DFT results

Ta4Ir5Zn [P4/mmm] | DFT-PBEsol | K0 280 GPa
CoPdNi14 [Amm2], neutral vacancy on the nickel sublattice (site 4 of 7), periodic cell with 48 atoms | DFT (r2SCAN) | average outward displacement of the defect's nearest neighbors -0.031 angstrom | displacement d_max of the most displaced host atom 0.078 angstrom
Hf3S5Te [P31m], two-dimensional structure, 1L | HSE12 | calculated Eg (direct) 2.466 eV
In2TeS [R3m] | PET-MAD-S 1.6+D3(BJ) (machine-learned potential) | elastic constant C44 9.55 GPa | Poisson's ratio (Voigt–Reuss–Hill average) 0.284
Co4Pt4Ni [I4/mmm], platinum-site silver, sublattice concentration 1/12 | PBEsol+DMFT | maximum long-time d-shell magnetic moment in the paramagnetic phase 1.277 Bohr magnetons | maximum short-time (τ = 0) d-shell moment 1.787 Bohr magnetons
V5Al2C3 [R-3m], neutral V vacancy (site 3 of 3), 40-atom cell | rev-vdW-DF2 | density of states within about 0.4 eV of the Fermi energy 0.478 states/eV per atom
Nb2WCrC2 [P4mm], neutral C interstitial, 24-atom cell | DFT-PBEsol | density of states within about 0.4 eV of the Fermi energy 0.511 states/eV per atom
Ca2Pd3Sn2 [R3m] | HSE12 | density of states within about 0.4 eV of the Fermi energy 0.399 states/eV per atom
Mg2BeHg9S6Te6 [Cm] | DFT (r2SCAN) | calculated energy band gap 0.00 eV
Fe2P2O7 [C2/m], (010) surface, 4.0 Å film | DFT-PBEsol | total magnetic moment per atom 0.73 μ_B/atom
Hf2Bi3Sb3 [Cm] | OFR2 (remark: doubtful: it includes the strain energy of another functional's geometry) | excess enthalpy over a mechanical mixture of Cmcm HfBi3 and Cmcm HfSb3 6.224 meV/atom
WMo [Cmme] | MACE-MPA-0 (machine-learned potential) | enthalpy of formation -0.01 eV/atom
SrBiO3 [R-3] | DFT (LDA) (remark: doubtful: it includes the strain energy of another functional's geometry) | enthalpy of formation -2.13 eV/atom
Cs2NiBr5(100) slab [I4mm], thickness t = 18.8 Å | r²SCAN+rVV10 | electron affinity 5.76 eV
LaAu2ZnGa [I-4m2] | r²SCAN+rVV10 | density of states within about 0.4 eV of the Fermi energy 0.565 states/eV per atom
Hf2AlB6 [P6/mmm], (10-10) surface, 4.6 Å film | DFT-PBEsol | γ_surf 3.58 J/m2
HfSnPtSe6 [Cm], two-dimensional structure, 1L | DFT (LDA) (remark: doubtful: it includes the strain energy of another functional's geometry) | enthalpy of formation -0.60 eV/atom
beta-bismuth monoiodide, neutral vacancy on the iodine sublattice (site 1 of 2), 24-atom supercell, Bi-rich conditions | DFT (r2SCAN) (remark: doubtful: it includes the strain energy of another functional's geometry) | formation enthalpy 1.14 eV
Sc7Co2Se2 [Imm2] | hybrid DFT (HSE06) (remark: doubtful: it includes the strain energy of another functional's geometry) | enthalpy of formation -0.75 eV/atom
Mn8CN [Fm-3m] | DFT (r2SCAN) | enthalpy of formation -0.07 eV/atom
Ti3Se5 [P-1], neutral vacancy on the titanium sublattice (site 4 of 4), 32-atom supercell, Ti-rich conditions | DFT (r2SCAN) | formation enthalpy 3.56 eV
LaRh3In4 [Im-3m] | SevenNet-l3i5 (machine-learned potential) | highest phonon frequency at q = 0 for the cell used in the calculation 207.2 cm-1
Mg7ZnO8 [Cm] | hybrid DFT (HSE06) | calculated widest gap in the density of states around EF 4.626 eV | calculated energy gap between occupied and unoccupied states 4.626 eV
NaLiMnBr4 [I-4] | DFT-PBEsol | K0 7 GPa
Pd13Al9 [P-3m1], Co substituting for Pd (site 1 of 4), 1 in 26 | PET-OMat-S (machine-learned potential) | substitutional energy 1.19 eV
Sc8Ge3BiTe4 [R-3m], neutral vacancy on the scandium sublattice (next to 1 Bi, 2 Ge and 3 Te), periodic cell with 32 atoms | DFT (LDA) | density of states within about 0.4 eV of the Fermi energy 0.328 states/eV per atom
Ga7AlSe5S3 [P3m1], neutral sulfur-on-selenium antisite (site 5 of 5), periodic cell with 48 atoms | HISS | calculated widest gap in the density of states around EF 2.251 eV | calculated energy gap between occupied and unoccupied states 2.251 eV
Sr2GeS4 [P21/m] | hybrid DFT (HSE06) | calculated widest gap in the density of states around EF 3.311 eV | calculated energy gap between occupied and unoccupied states 3.311 eV
Ca3La4 [I4/mmm], (101) surface, 11.1 Å film | DFT-PBEsol | vacuum work function 2.90 eV
LaYAgZn [P4mm] | hybrid DFT (HSE06) | calculated energy band gap 0.00 eV
ScNi2Sb [P63/mmc] | PBEsol+DMFT | maximum long-time d-shell magnetic moment in the paramagnetic phase 0.064 Bohr magnetons | maximum short-time (τ = 0) d-shell moment 0.968 Bohr magnetons | effective mass enhancement 1.237
Hf3ZrCN2 [R3m] | DFT (r2SCAN) | enthalpy of formation -1.41 eV/atom